formula; case; method; remark; result
amorphous HfO₂ with 6.7 OH/nm²; "reaction O-H* + Hf(OiPr)4 → O-Hf(OiPr)3* + iPrOH (Hf(OiPr)4 = tetraisopropoxohafnium) at a full inhibitor layer of (dimethylamino)trimethylsilane (bound by SiMe3(NMe2) + H* → SiC3H9* + C2H7N; 2.5 per nm²), less one molecule per cell,, 1.19 nm² cell"; HSE06-D3(BJ)//r2SCAN+rVV10; "not checked against measurements; one patch of a glass that a learned potential made"; "apparent barrier (transition state vs. separated reactants) -1.24 eV; activation energy from the adsorbed state 0.18 eV; shift of the transition-state energy by the inhibitor, inhibited less uninhibited surface, each at its best site 1.46 eV; reaction energy from the separated reactants to the adsorbed products -1.42 eV; reaction energy from the separated reactants to the separated products -1.02 eV"
bare molybdenum(110); "reaction [C4H9S]* + Al(iBu)3 → iBu* + [C4H9S]Al(iBu)2 (Al(iBu)3 = triisobutylaluminium) at a full inhibitor layer of butanethiol (bound by BuSH → C4H9S* + ½ H2; 5.9 per nm²), less one molecule per cell,, 1.54 nm² cell"; rev-vdW-DF2//r2SCAN+rVV10; "not checked against measurements; a structure isn't fully relaxed; from a constrained structure, not a true saddle"; "apparent barrier (transition state vs. separated reactants) 3.88 eV; activation energy from the adsorbed state 4.52 eV"
(110) face of tungsten with a half monolayer of atomic oxygen adsorbed in threefold hollow positions (2×1 periodicity); "reaction Hf(NMe2)4 → Hf(NMe2)3* + NMe2* (Hf(NMe2)4 = tetrakis(dimethylamido)hafnium) at a full inhibitor layer of butanethiol (bound by BuSH → C4H9S* + ½ H2; 5.3 per nm²), 1.70 nm² cell"; rev-vdW-DF2//r2SCAN+rVV10; "not checked against measurements; from a constrained structure, not a true saddle"; "apparent barrier (transition state vs. separated reactants) 6.03 eV; activation energy from the adsorbed state 6.53 eV"
amorphous Ta₂O₅ at 4.7 OH per nm² with surface O-MoO₂Br* formed via O-H* + MoO₂Br₂ → O-MoO₂Br* + HBr; reaction MoO2Br* + H2 → MoHO2* + HBr, 1.27 nm² cell; r2SCAN+rVV10; "not checked against measurements; one patch of a glass that a learned potential made; the precursor's own reaction is doubtful; the slab has a lower form"; "apparent barrier (transition state vs. separated reactants) 1.43 eV; reaction energy from the separated reactants to the adsorbed products 1.19 eV; reaction energy from the separated reactants to the separated products 1.55 eV; by-product desorption energy 0.36 eV"
amorphous Al2O3 with 7.2 OH per nm²; "reaction C10H23OSi* + H2 → C10H24OSi + H* at a full inhibitor layer of (dimethylamino)dimethyl(octyl)silane (bound by SiMe2(nOct)(NMe2) + H* → SiC10H23* + C2H7N; 2.7 per nm²), 1.11 nm² cell"; optB88-vdW//r2SCAN+rVV10; "r2SCAN+rVV10 missed its lab check on layers' densities and losses; crowded by its periodic images; one patch of a glass that a learned potential made; the slab has a lower form"; apparent barrier (transition state vs. separated reactants) 1.71 eV
bare copper(111); "reaction RuCpEt(CO)2 → Ru(C5H5)Et(CO)* + CO* (RuCpEt(CO)2 = dicarbonyl(cyclopentadienyl)(ethyl)ruthenium) at a full inhibitor layer of aniline (bound by aniline → C6H6N* + ½ H2; 5.4 per nm²), 1.48 nm² cell"; rev-vdW-DF2//r2SCAN+rVV10; "not checked against measurements; a structure isn't fully relaxed; a surface atom is drawn up, over an unknown barrier; from a constrained structure, not a true saddle; its electronic state is in doubt"; "apparent barrier (transition state vs. separated reactants) 2.48 eV; activation energy from the adsorbed state 2.91 eV; shift of the transition-state energy by the inhibitor, inhibited less uninhibited surface, each at its best site 2.65 eV"
amorphous SiO2 with 4.1 OH per nm²; "reaction O-[C3H9Si]* + Ni(dmap)2 → O-Ni(dmap)* + [C3H9Si]dmap (Ni(dmap)2 = bis(1-dimethylamino-2-propoxo)nickel) at a full inhibitor layer of (dimethylamino)trimethylsilane (bound by SiMe3(NMe2) + H* → SiC3H9* + C2H7N; 2.8 per nm²), 1.45 nm² cell"; HSE06-D3(BJ)//r2SCAN+rVV10; "not checked against measurements; a higher saddle may lie on the way; one patch of a glass that a learned potential made; the slab has a lower form"; apparent barrier (transition state vs. separated reactants) 2.07 eV
clean (001) surface of C54-TiSi₂; "reaction C4H10O3P* + H2O → BuPO3H2 + OH* at a full inhibitor layer of butylphosphonic acid (bound by BuPO3H2 → PC4H10O3* + H*; 3.8 per nm²), 1.57 nm² cell"; optB88-vdW//r2SCAN+rVV10; "r2SCAN+rVV10 missed its lab check on layers' densities and losses; the saddle may be that of another motion; the slab has a lower form"; apparent barrier (transition state vs. separated reactants) 0.08 eV
bare cubic TaN(100), distorted; reaction Ru(acac)3 → Ru(acac)2* + acac* (Ru(acac)3 = tris(acetylacetonato)ruthenium), 1.54 nm² cell; RPBE//r2SCAN+rVV10; "r2SCAN+rVV10 missed its lab check on barriers; a structure isn't fully relaxed; from a constrained structure, not a true saddle; its electronic state is in doubt; the ideal slab's distortion is peculiar to this cell"; apparent barrier (transition state vs. separated reactants) -1.41 eV
bare Ru(0001); "reaction [C4H9S]* + TaCl5 → Cl* + [C4H9S]TaCl4 at a full inhibitor layer of butanethiol (bound by BuSH → C4H9S* + ½ H2; 5.7 per nm²), 1.57 nm² cell"; r2SCAN+rVV10; "not checked against measurements; from a constrained structure, not a true saddle; the top may be a constrained point on the way into the layer"; apparent barrier (transition state vs. separated reactants) 1.44 eV
model Ru native oxide: disordered RuO₂ overlayer on Ru(0001), 3.8 OH per nm²; "reaction MoCl5 → MoCl4* + Cl* at a full inhibitor layer of 3-hexyne (bound by hexyne → C6H10*; 0.6 per nm²), 1.57 nm² cell"; r2SCAN+rVV10; "not checked against measurements; from a constrained structure, not a true saddle; one patch of a glass that a learned potential made"; "apparent barrier (transition state vs. separated reactants) -1.99 eV; shift of the transition-state energy by the inhibitor, inhibited less uninhibited surface, each at its best site 0.26 eV"
bare TiN(100) slab; "reaction [CH3O]* + Mo(CO)6 → [CH3O]Mo(CO)5* + CO at a full inhibitor layer of trimethoxy(phenyl)silane (bound by SiPh(OMe)3 → SiC8H11O2* + CH3O*; 1.1 per nm²), 1.78 nm² cell"; r2SCAN+rVV10; "not checked against measurements; an unconfirmed saddle"; "apparent barrier (transition state vs. separated reactants) 0.47 eV; activation energy from the adsorbed state 1.56 eV"
amorphous WO₃ slab with a surface OH density of 4.1 per nm², modeling the native oxide on tungsten; "reaction MoCl5 → MoCl4* + Cl* at a full inhibitor layer of acetic acid (bound by AcOH + OH* → C2H3O2* + H2O; 3.4 per nm²), 1.46 nm² cell"; r2SCAN+rVV10; "not checked against measurements; one patch of a glass that a learned potential made"; "apparent barrier (transition state vs. separated reactants) -0.65 eV; activation energy from the adsorbed state 0.49 eV; shift of the transition-state energy by the inhibitor, inhibited less uninhibited surface, each at its best site 0.09 eV; reaction energy from the separated reactants to the adsorbed products -1.36 eV"
bare Rh(111); "reaction [C6H6N]* + Ru(tmm)(CO)3 → [C6H6N]Ru(tmm)(CO)2* + CO (Ru(tmm)(CO)3 = tricarbonyl(trimethylenemethane)ruthenium) at a full inhibitor layer of aniline (bound by aniline → C6H6N* + ½ H2; 3.0 per nm²), less one molecule per cell,, 0.99 nm² cell"; optB88-vdW//r2SCAN+rVV10; "not checked against measurements; from a constrained structure, not a true saddle; its electronic state is in doubt; r2SCAN+rVV10's magnetism here may be an artefact"; "apparent barrier (transition state vs. separated reactants) -0.37 eV; activation energy from the adsorbed state 0.49 eV"
hydroxylated hexagonal La2O3(0001), with 10.0 OH per nm²; "reaction [C6H6N]* + MoCl5 → Cl* + [C6H6N]MoCl4 at a full inhibitor layer of aniline (bound by aniline + OH* → C6H6N* + H2O; 3.3 per nm²), 1.20 nm² cell"; optB88-vdW//r2SCAN+rVV10; "not checked against measurements; from a constrained structure, not a true saddle; the constraint may raise the top; the slab has a lower form; the surface has many forms, and lower ones may exist"; apparent barrier (transition state vs. separated reactants) -0.76 eV
Si(100)-(2×1), with one H on each dimer atom, carrying the product of Si-H* + Ru(tmm)(CO)3 → Si-Ru(CO)3(tmm·H)*; reaction Ru(CO)3(tmm·H)* + H2 → Ru(CO)2(tmm·H)(H2)* + CO, 1.18 nm² cell; ωB97M-V//r2SCAN+rVV10; "not checked against measurements; from a constrained structure, not a true saddle; the precursor's own reaction is doubtful"; apparent barrier (transition state vs. separated reactants) 1.21 eV
bare platinum(111); "reaction MoCl5 → MoCl4* + Cl* at a full inhibitor layer of pyridine (bound by pyridine → C5H4N* + ½ H2; 4.2 per nm²), less one molecule per cell,, 1.67 nm² cell"; rev-vdW-DF2//r2SCAN+rVV10; "not checked against measurements; an unconfirmed saddle; its electronic state is in doubt; the inhibitors move aside, over an unknown barrier"; "apparent barrier (transition state vs. separated reactants) -1.56 eV; activation energy from the adsorbed state 0.05 eV; shift of the transition-state energy by the inhibitor, inhibited less uninhibited surface, each at its best site 0.80 eV"
amorphous MoO3 with 4.1 OH per nm² (a model of molybdenum's native oxide), carrying the product of Ru(PhEt)(Et-chd) → Ru(PhEt)* + Et-chd; reaction Ru(PhEt)* + H2 → Ru(H2)* + PhEt, 1.46 nm² cell; optB88-vdW//r2SCAN+rVV10; "not checked against measurements; a lower path may exist; from a constrained structure, not a true saddle; its electronic state is in doubt; one patch of a glass that a learned potential made; the precursor's own reaction is doubtful"; apparent barrier (transition state vs. separated reactants) 0.45 eV